Simulation summary

compound & symmetry & system & method & remark & result \\
\hline
Ti2HfSi3 & C2 & - & DFT (PBEsol) & - & compression modulus 156 GPa \\
YNi3Cu2 & P6/mmm & Al substituting for Ni, 1 in 18 & PET-OMat-S (machine-learned potential) & - & substitution energy E_sub -0.83 eV \\
Hf3S3Se2Te & - & neutral Te_S in a sheet, 36-atom supercell & AM05 & doubtful & ionisation energy 5.47 eV \\
Ta3Ti3Si4 & C2 & Sb_Si (site 3 of 3), 1 of 12 replaced & r2SCAN meta-GGA & - & substitution energy E_sub 2.11 eV \\
MgPt8 & I4/mmm & (110) surface, 5.9 Å film & r2SCAN meta-GGA & - & average nearest-neighbor distance ⟨d_NN⟩ 2.707 Å; z_max − z_min of the slab's atomic positions 3.796 Å; shortest nearest-neighbor distance 2.702 Å \\
Ge6S3SeTe2 & P1 & neutral Ge-on-S antisite (5-fold site), 24-atom cell, from the pure elements & HSE06 hybrid DFT & doubtful: it includes the strain energy of another functional's geometry & formation energy 1.58 eV \\
TiRbSe2(0 0 1) & C2/c & thickness t = 8.3 Å & r2SCAN meta-GGA & - & magnetization M 0.25 μB per atom \\
AlIr2TiY & I-4m2 & - & optB86b-vdW & - & average DOS within approximately ±0.2 eV of the Fermi level 0.764 states/eV per atom \\